Sb₂Se₃, free-standing 2D crystal | GGA-PBE | computed smallest direct gap: 0.868 eV